- rhombohedral Cd₂PCl (11-20) surface [R3m], 4.3 Å thin film: WC (remark: doubtful: it includes the strain energy of another functional's geometry) E_surf 0.28 J/m^2
- monoclinic ZrO₂ (001) surface [P2₁/c], 8.0 Å thin film: DFT-r2SCAN (remark: doubtful: the cells may differ in a second way, such as a distortion that only some of them made, so their differences needn't come from the stated change) EA 3.09 eV [measured: ZrO2 (phase not stated): electron affinity 2.5 eV]
- trigonal Cs₃RbWSeO₆ [P3]: PET-OMat-S+D3(BJ) (machine-learned potential) bulk modulus B_0 21 GPa
- monoclinic Sr₂HfZrO₆ [C2/m]: MACE-MPA-0 (machine-learned potential) E_f -3.48 eV/atom
- FeB, (001) thin film, thickness of about 8 Å, with substitution of the outermost Fe by Co: revPBE work function φ 4.82 eV
- monoclinic ScAlO₃ (001) surface [C2/m], 12.8 Å thin film: DFT (LDA) (remark: doubtful: it includes the strain energy of another functional's geometry) E_surf 1.23 J/m^2
- orthorhombic CrO₃ [Ama2], N-for-O substitution (N_O) (site 2 of 3), 4.17% N-doped: r²SCAN+rVV10 total magnetization of the cell 1 Bohr magnetons, maximum site-projected spin moment 0.544 Bohr magnetons
- orthorhombic HfTi₂VO₈ [Cmmm], neutral missing O atom (Va_O) (next to 2 Ti and 1 V), supercell size: 24 atoms, reference: pure elements: MS2 (remark: doubtful: it includes the strain energy of another functional's geometry) formation energy 4.13 eV